First-principles data

r2SCAN gives substitutional F at the O site in a-InGaZnO with In:Ga:Zn = 2:1:1 (charge +1, as a fluoride ion, with F bonded to Ga at 1.95 Å, Ga at 2.06 Å, Zn at 2.18 Å) (remark: a learned potential made the glass) a wavenumber of the highest harmonic normal mode of the defect in a frozen host of 391 cm⁻¹ and a Bader charge on that F atom of -0.79 e.

r2SCAN gives the Cl-for-O substitution in amorphous In-Zn oxide with 1 In to every 2 Zn (charge +1, as a chloride ion, with Cl bonded to Zn at 2.33 Å, In at 2.56 Å, Zn at 2.64 Å) (remark: a learned potential made the glass; a lower form of another sort isn't counted) a wavenumber of the highest harmonic normal mode of the defect in a frozen host of 279 cm⁻¹ and a Bader charge on that Cl atom of -0.64 e.

r2SCAN predicts that one added water molecule (whole or as two hydroxyls) in amorphous In-Zn oxide (In:Zn = 1:3) (charge 0, as two hydroxyls, with O bonded to Zn at 1.95 Å, Zn at 2.09 Å, Zn at 2.13 Å, and O bonded to Zn at 2.01 Å, In at 2.19 Å, Zn at 2.46 Å) (remark: a learned potential made the glass) has a wavenumber of the highest harmonic normal mode of the defect in a frozen host of 3403 cm⁻¹ and a ⟨q_Bader⟩ of those O atoms of -1.29 e.

r2SCAN gives the F-for-O substitution in amorphous Ga-Zn oxide with 2 Ga to every 1 Zn (charge -1, as a fluoride ion, with two electrons trapped near it, with F bonded to Ga at 2.09 Å, Zn at 2.10 Å, Ga at 2.15 Å) (remark: a learned potential made the glass) a wavenumber of the highest harmonic normal mode of the defect in a frozen host of 322 cm⁻¹ and a Bader charge on that F atom of -0.81 e.

r2SCAN predicts that F interstitial in an amorphous In-Ga mixed oxide (In:Ga = 1:1 by moles of metal) (net charge -1, twofold-coordinated fluoride, Ga–F = 1.82 Å, In–F = 2.42 Å) (remark: a learned potential made the glass) has a wavenumber of the highest harmonic normal mode of the defect in a frozen host of 496 cm⁻¹ and a Bader charge on that F atom of -0.78 e.

r2SCAN predicts that interstitial F in amorphous Ga-Zn oxide (Ga:Zn = 1:5) (charge -1, as a fluoride ion, with F bonded to Zn at 1.93 Å, Zn at 1.99 Å) (remark: a learned potential made the glass) has a wavenumber of the highest harmonic normal mode of the defect in a frozen host of 468 cm⁻¹ and a Bader charge on that F atom of -0.80 e.

r2SCAN gives F interstitial in an amorphous In-Ga mixed oxide (In:Ga = 2:1 by moles of metal) (charge state -1, F⁻ ion bound to Ga (2.19 Å), In (2.25 Å) and In (2.32 Å)) (remark: a learned potential made the glass) a wavenumber of the highest harmonic normal mode of the defect in a frozen host of 345 cm⁻¹ and a Bader charge on that F atom of -0.81 e.

r2SCAN gives F on O's site in amorphous In-Ga-Zn oxide (In:Ga:Zn = 4:2:3) (charge +1, as a fluoride ion, with F bonded to In at 2.18 Å, In at 2.32 Å, In at 2.42 Å, In at 2.46 Å) (remark: a learned potential made the glass) a wavenumber of the highest harmonic normal mode of the defect in a frozen host of 338 cm⁻¹ and a Bader charge on that F atom of -0.81 e.

r2SCAN gives substitutional F at the O site in a-InGaZnO with In:Ga:Zn = 5:1:6 (charge +1, as a fluoride ion, with F bonded to Zn at 2.22 Å, Zn at 2.25 Å, In at 2.33 Å, In at 2.35 Å) (remark: a learned potential made the glass) a wavenumber of the highest harmonic normal mode of the defect in a frozen host of 342 cm⁻¹ and a Bader charge on that F atom of -0.81 e.

r2SCAN predicts that O interstitial in an amorphous In-Zn mixed oxide (In:Zn = 5:1 by moles of metal) (charge -2, as an oxide ion, with O bonded to In at 2.13 Å, In at 2.14 Å, In at 2.16 Å, In at 2.19 Å) (remark: a learned potential made the glass) has a wavenumber of the highest harmonic normal mode of the defect in a frozen host of 562 cm⁻¹ and a Bader charge on that O atom of -1.32 e.

r2SCAN predicts that F on O's site in amorphous In-Ga-Zn oxide (In:Ga:Zn = 1:1:4) (charge +1, as a fluoride ion, with F bonded to Ga at 1.90 Å, Zn at 2.13 Å, In at 2.44 Å) (remark: a learned potential made the glass) has a wavenumber of the highest harmonic normal mode of the defect in a frozen host of 413 cm⁻¹ and a Bader charge on that F atom of -0.80 e.

r2SCAN predicts that F on O's site in amorphous InGaZnO4 of low density (4.75 g/cm³) (charge +1, as a fluoride ion, with F bonded to Ga at 1.91 Å, In at 2.36 Å, In at 2.47 Å) (remark: a learned potential made the glass) has a wavenumber of the highest harmonic normal mode of the defect in a frozen host of 409 cm⁻¹ and a Bader charge on that F atom of -0.80 e.